When the band of the torsion of SiH bonded to Ge (mixed with the bend of H bonded to two Si; one mode per cell) at the reacting site after the step SiH2Cl* → SiH* + HCl(g) (at two bonded surface atoms (Ge-SiH2Cl and Ge-H)) on otherwise hydrogen-terminated Si(110) surface (cell covering 1.3 square nanometres) is calculated with DFT-PBEsol (remark: the product may have lower forms), the vibrational frequency in the harmonic approximation is 490 cm⁻¹.
We ran DFT-PBEsol on the band of the bend of OH bonded to Si (mixed with the Si-O stretch of OH bonded to Si; motion of the slab's own bonds; the higher in wavenumber of 2 such; one mode per cell) at the reacting site before the step O-H* + Si2Cl6 → O-Si(SiCl3)Cl2* + HCl (SiCl3 = trichlorosilyl) on amorphous SiO2 with a surface OH density of 4.1 nm⁻² (cell covering 1.5 square nanometres) (remark: such values missed their lab check in r2SCAN+rVV10; one small patch, and a learned potential made the glass; less sure, as it couples to atoms that were held) and found that its vibrational frequency in the harmonic approximation is 852 cm⁻¹.
We ran rev-vdW-DF2 on the band of the symmetric C-H stretch of CH3 bonded to Al and Si (one mode per cell) at the reacting site after the step SiMe3(NMe2) → SiMe3* + NMe2* on bare AlN(10-10) (cell covering 0.9 square nanometres) (remark: the product may have lower forms) and found that its vibrational frequency in the harmonic approximation is 2850 cm⁻¹.
When H_i in hexagonal gallium mononitride (charge -1, C3v symmetry, local vibrational mode: the 2nd highest of 2) is calculated with DFT-r2SCAN, the vibrational frequency in the harmonic approximation is 1256 cm⁻¹ and the harmonic frequency with the defect's H replaced by D is 923 cm⁻¹.
We ran HSE06 at r2SCAN's lattice on Al on Ga's site next to interstitial O in InGaZnO4 (P2/m) (Ga and Zn ordered in rows, charge +2, C1 symmetry, local vibrational mode: the highest of 5) (remark: its lab check passed, but had no case like this) and found that its vibrational frequency in the harmonic approximation is 1012 cm⁻¹.
When gaseous IrOCl2 (name: dichlorooxoiridium) is calculated with ωB97X-D3(BJ), the ω_1 (harmonic, 6 modes in ascending order) is 111 cm⁻¹, the ω_2 (harmonic, 6 modes in ascending order) is 139 cm⁻¹, the ω_3 (harmonic, 6 modes in ascending order) is 202 cm⁻¹, the ω_4 (harmonic, 6 modes in ascending order) is 421 cm⁻¹, the ω_5 (harmonic, 6 modes in ascending order) is 438 cm⁻¹ and the ω_6 (harmonic, 6 modes in ascending order) is 1083 cm⁻¹.
When the band of the rock of CH3 bonded to Si (the highest in wavenumber of 3 such; 3 modes per cell) at the reacting site after the step N-H* + SiMe3Cl → N-SiMe3* + HCl on NH2/NH-terminated β-Si3N4(0001) (6.0 NH2 nm⁻², 6.0 NH nm⁻²) (cell covering 1.5 square nanometres) is calculated with rev-vdW-DF2 (remark: such values missed their lab check in r2SCAN+rVV10; the product may have lower forms), the harmonic band position averaged over modes with intensities as weights is 843 cm⁻¹.
We ran ωB97X-D3(BJ) on gaseous SeCl3⁺ (singlet, cation of: selenium trichloride) and found that its ω_1 (harmonic, 6 modes in ascending order) is 171 cm⁻¹, its ω_2 (harmonic, 6 modes in ascending order) is 172 cm⁻¹, its ω_3 (harmonic, 6 modes in ascending order) is 215 cm⁻¹, its ω_4 (harmonic, 6 modes in ascending order) is 468 cm⁻¹, its ω_5 (harmonic, 6 modes in ascending order) is 468 cm⁻¹ and its ω_6 (harmonic, 6 modes in ascending order) is 476 cm⁻¹.
When gaseous MoFCl2⁻ (quintet, anion of: dichlorofluoromolybdenum) is calculated with ωB97X-D3(BJ), the ω_1 (harmonic, 6 modes in ascending order) is 39 cm⁻¹, the ω_2 (harmonic, 6 modes in ascending order) is 90 cm⁻¹, the ω_3 (harmonic, 6 modes in ascending order) is 117 cm⁻¹, the ω_4 (harmonic, 6 modes in ascending order) is 287 cm⁻¹, the ω_5 (harmonic, 6 modes in ascending order) is 322 cm⁻¹ and the ω_6 (harmonic, 6 modes in ascending order) is 565 cm⁻¹.
When F on O's site next to interstitial H in HfSiO4 (I41/amd) (charge 0, C1 symmetry, local vibrational mode: the highest of 4, mainly a stretch of Si-H) is calculated with DFT-r2SCAN, the vibrational frequency in the harmonic approximation is 2357 cm⁻¹, the harmonic wavenumber for a supercell of 96 lattice sites with single-k-point sampling is 2366 cm⁻¹, the harmonic frequency with the defect's H replaced by D is 1695 cm⁻¹ and the harmonic wavenumber for ²⁸Si → ³⁰Si substitution at a site 1.45 Å from the H atom of the defect is 2354 cm⁻¹.
We ran ωB97X-D3(BJ) on gaseous Re(NH2)⁺ (sextet, cation of: amidorhenium) and found that its ω_1 (harmonic, 6 modes in ascending order) is 276 cm⁻¹, its ω_2 (harmonic, 6 modes in ascending order) is 712 cm⁻¹, its ω_3 (harmonic, 6 modes in ascending order) is 765 cm⁻¹, its ω_4 (harmonic, 6 modes in ascending order) is 1553 cm⁻¹, its ω_5 (harmonic, 6 modes in ascending order) is 3534 cm⁻¹ and its ω_6 (harmonic, 6 modes in ascending order) is 3637 cm⁻¹.
We ran DFT-r2SCAN on the Al_In-C_O complex in bixbyite diindium trioxide (charge +4, C1 symmetry, local vibrational mode: the 3rd highest of 7 found about its light atoms) (remark: its lab check passed, but had no case like this; further local modes may be missing) and found that its vibrational frequency in the harmonic approximation is 817 cm⁻¹ and its harmonic vibrational wavenumber after ¹²C → ¹³C isotopic substitution of the defect's C is 811 cm⁻¹.
We ran HSE06 at r2SCAN's lattice on Si on Hf's site next to interstitial O in monoclinic HfO2 (P21/c) (charge -2, at a 3-fold site of O, C1 symmetry, local vibrational mode: the highest of 3, mainly a stretch of O-Si) (remark: its lab check passed, but had no case like this) and found that its vibrational frequency in the harmonic approximation is 976 cm⁻¹.
When the H_i-O_i complex in ordered Hf0.5Zr0.5O2 (Pc) (polar orthorhombic phase, Hf and Zr in alternate (001) planes, charge -3, C1 symmetry, local vibrational mode: the 3rd highest of 4) is calculated with RPBE at r2SCAN's lattice, the harmonic wavenumber for a supercell of 96 lattice sites with single-k-point sampling is 985 cm⁻¹.
We ran ωB97X-D3(BJ) on gaseous As(NH2) (name: amidoarsenic) (remark: a ground state's spin is unsure) and found that its ω_1 (harmonic, 6 modes in ascending order) is 453 cm⁻¹, its ω_2 (harmonic, 6 modes in ascending order) is 715 cm⁻¹, its ω_3 (harmonic, 6 modes in ascending order) is 829 cm⁻¹, its ω_4 (harmonic, 6 modes in ascending order) is 1572 cm⁻¹, its ω_5 (harmonic, 6 modes in ascending order) is 3564 cm⁻¹ and its ω_6 (harmonic, 6 modes in ascending order) is 3666 cm⁻¹.
When the band of the bend of OH bonded to two Al (the highest in wavenumber of 3 such; 6 modes per cell) at the reacting site before the step O-H* + Hf(MeCp)2Me(OMe) → O-Hf(MeCp)2(OMe)* + CH4 on hydroxylated α-Al2O3(0001), with 15.3 bridging OH per nm² (1.4 nm² cell) is calculated with rev-vdW-DF2 (remark: such values missed their lab check in r2SCAN+rVV10), the harmonic band position averaged over modes with intensities as weights is 911 cm⁻¹.
We ran HSE06 at r2SCAN's lattice on the F_O-H_i complex in beta-gallium sesquioxide (C2/m) (charge 0, at a 3-fold site of O, C1 symmetry, local vibrational mode: the 3rd highest of 3, a bend or wag of H across its bonds to Ga and Ga) and found that its vibrational frequency in the harmonic approximation is 1025 cm⁻¹.
When gaseous MoO2I⁺ (singlet, cation of: iododioxomolybdenum) is calculated with ωB97X-D3(BJ), the ω_1 (harmonic, 6 modes in ascending order) is 183 cm⁻¹, the ω_2 (harmonic, 6 modes in ascending order) is 188 cm⁻¹, the ω_3 (harmonic, 6 modes in ascending order) is 296 cm⁻¹, the ω_4 (harmonic, 6 modes in ascending order) is 408 cm⁻¹, the ω_5 (harmonic, 6 modes in ascending order) is 1087 cm⁻¹ and the ω_6 (harmonic, 6 modes in ascending order) is 1139 cm⁻¹.
When gaseous VS2 (name: vanadium disulfide) is calculated with ωB97X-D3(BJ), the ω_1 (harmonic, 3 modes in ascending order) is 166 cm⁻¹, the ω_2 (harmonic, 3 modes in ascending order) is 591 cm⁻¹ and the ω_3 (harmonic, 3 modes in ascending order) is 644 cm⁻¹.
When the band of the rock of SiH3 bonded to Si (mixed with the motion of the slab's own bonds; 2 modes per cell) at the reacting site after the step SiH4(g) → SiH3* + H* (at the two atoms of one dimer (bare Si and bare Si)) on clean Si0.25Ge0.75(001)-2×1 (cell covering 2.5 square nanometres) is calculated with DFT-PBEsol (remark: the product may have lower forms), the harmonic band position averaged over modes with intensities as weights is 485 cm⁻¹.
We ran ωB97X-D3(BJ) on gaseous HfClBr2⁻ (singlet, anion of: dibromochlorohafnium) and found that its ω_1 (harmonic, 6 modes in ascending order) is 30 cm⁻¹, its ω_2 (harmonic, 6 modes in ascending order) is 43 cm⁻¹, its ω_3 (harmonic, 6 modes in ascending order) is 61 cm⁻¹, its ω_4 (harmonic, 6 modes in ascending order) is 209 cm⁻¹, its ω_5 (harmonic, 6 modes in ascending order) is 232 cm⁻¹ and its ω_6 (harmonic, 6 modes in ascending order) is 328 cm⁻¹.
When the band of the scissor of NH2 bonded to N and Ru (one mode per cell) at the reacting site after the step N2H4 → NHNH2* + H* (N2H4 dissociates at a bond to H) on clean Ru(0001) surface (cell covering 1.0 square nanometres) is calculated with rev-vdW-DF2 (remark: such values missed their lab check in r2SCAN+rVV10; the product may have lower forms), the vibrational frequency in the harmonic approximation is 1542 cm⁻¹.
We ran HSE06 at r2SCAN's lattice on the N_i-O_i complex in 4H-carborundum (4H polytype, charge +1, Cs symmetry, local vibrational mode: the 3rd highest of 5 found about its light atoms, shared by the defect's N and O) and found that its vibrational frequency in the harmonic approximation is 1054 cm⁻¹.
We ran PBEsol at r2SCAN's lattice on H_i in cubic yttrium sesquioxide (Ia-3) (charge -1, C3 symmetry, local vibrational mode: the 2nd highest of 2) and found that its vibrational frequency in the harmonic approximation is 964 cm⁻¹.
We ran ωB97X-D3(BJ) on gaseous Ti(OH) (name: hydroxotitanium) (remark: a ground state's spin is unsure) and found that its ω_1 (harmonic, 3 modes in ascending order) is 357 cm⁻¹, its ω_2 (harmonic, 3 modes in ascending order) is 689 cm⁻¹ and its ω_3 (harmonic, 3 modes in ascending order) is 3955 cm⁻¹.
We ran RPBE at r2SCAN's lattice on the P_In-Si_In complex in zinc-blende indium monophosphide (F-43m) (charge +1, Cs symmetry, local vibrational mode: the highest of 10 found about its light atoms, mainly a stretch of P-Si) (remark: the defect has a further local mode, which wasn't calculated; further local modes may be missing) and found that its harmonic wavenumber for a supercell of 64 lattice sites with single-k-point sampling is 462 cm⁻¹.
We ran DFT-r2SCAN on Si on Zr's site next to interstitial H in monoclinic ZrO2 (P21/c) (charge -1, C1 symmetry, local vibrational mode: the 2nd highest of 6, a bend or wag of H across its bond to Si) (remark: its lab check passed, but had no case like this) and found that its vibrational frequency in the harmonic approximation is 976 cm⁻¹, its harmonic LVM frequency ω with ³⁰Si instead of ²⁸Si as the defect Si atom is 973 cm⁻¹ and its harmonic frequency ω with an O atom 1.63 Å away from the defect's Si labeled as ¹⁸O instead of ¹⁶O is 967 cm⁻¹.
When H_i in rutile titanium(IV) oxide (charge +1, Cs symmetry, local vibrational mode: the 2nd highest of 2, a bend or wag of H across its bond to O) is calculated with PBEsol at r2SCAN's lattice (remark: the perfect host has unstable modes in r2SCAN), the vibrational frequency in the harmonic approximation is 1007 cm⁻¹.
When F_i in alpha-germanium (at the measured lattice, charge +1, C2 symmetry, local vibrational mode: the only one, an asymmetric Ge-F-Ge stretch) is calculated with DFT-r2SCAN, the vibrational frequency in the harmonic approximation is 512 cm⁻¹ and the harmonic wavenumber for a supercell of 64 lattice sites with single-k-point sampling is 507 cm⁻¹.
When gaseous MnS2⁻ (quintet, anion of: manganese disulfide) is calculated with ωB97X-D3(BJ), the ω_1 (harmonic, 4 modes in ascending order) is 52 cm⁻¹, the ω_2 (harmonic, 4 modes in ascending order) is 96 cm⁻¹, the ω_3 (harmonic, 4 modes in ascending order) is 276 cm⁻¹ and the ω_4 (harmonic, 4 modes in ascending order) is 490 cm⁻¹.
When the N_O-H_i complex in rock-salt magnesium monoxide (charge 0, C3v symmetry, local vibrational mode: the highest of 2, mainly a stretch of N-H) is calculated with RPBE at r2SCAN's lattice, the vibrational frequency in the harmonic approximation is 3368 cm⁻¹.
When the band of the in-plane vibration of H bonded to three Mo (the lower in wavenumber of 2 such; one mode per cell) at the reacting site before the step F* + H* → HF (earlier: HF dissociates at a bond to H) on clean Mo(110) surface (cell covering 1.1 square nanometres) is calculated with DFT-PBEsol (remark: such values missed their lab check in r2SCAN+rVV10), the vibrational frequency in the harmonic approximation is 810 cm⁻¹.